Simulation summary

According to WC, the (100) surface of Pd2CuAl (I4/mmm) (12.0 Å film) (remark: doubtful) has a density of states within about 0.2 eV of the Fermi level of 0.330 states/eV per atom. At the GGA-PBEsol level, a (111)-oriented Ir₃Ru surface (Pm3̄m, no. 221) (8.8 Å thick film) (remark: doubtful) shows a density of states within about 0.2 eV of the Fermi level of 1.090 states/eV per atom. At the PET-OMat-S (machine-learned potential) level, Sc6BiSe3 (P21/m) shows an energy of formation of -1.05 eV per atom. According to HSE, a (101̄0)-oriented AlY₆Te₂ surface (P6̄2m, no. 189) (7.1 Å thick film) has a work function of 2.87 eV. According to r²SCAN, a neutral Ti interstitial in ZrTiCSe (P63mc) (32-atom cell) has a largest shift of a host atom of 0.231 Å. According to HSEsol, Zr substituting for Ta in NaBa3TaO6 (R-3c) (1 in 4) has a calculated widest gap near the Fermi level of 4.758 eV, a calculated gap between filled and empty levels of 0.000 eV, a net spin moment of the cell of 1 μB and a largest spin moment on one atom of 0.130 μB. At the HISS level, a (100)-oriented BaH₂TeO₂F₄ surface (Pmn2₁, no. 31) (8.2 Å thick film) shows an ionization potential of 8.47 eV. At the HSE level, the (110) surface of Cs2AgGaCl6 (Fm-3m) (7.2 Å film) shows a mean distance to the nearest neighbour of 2.604 Å, a distance between the film's outermost nuclei of 6.946 Å and a shortest distance between two atoms of 2.233 Å. According to r2SCAN+SOC, a neutral vacancy on the Ag sublattice (site 6 of 7) in SnGaAg₁₄ (Amm2, no. 38) (32 atoms per supercell) has a density of states within about 0.4 eV of the Fermi level of 0.275 states/eV per atom. According to r²SCAN, a W-for-Mo substitution in Al₄Ni₂MoTi (Pmm2, no. 25) (1/4 substitution) has a density of states within about 0.4 eV of the Fermi level of 0.619 states/eV per atom. At the vdW-DF2 level, a neutral vacancy on the Cs sublattice (6-fold site) in CoCs₃H₆ (Fm3̄m, no. 225) (30-atom simulation cell, with respect to the elemental phases) shows a defect formation energy of 1.26 eV. At the DFT-LDA level, Zn₂CaSr₃ (P4mm, no. 99) shows a calculated band gap of 0.00 eV.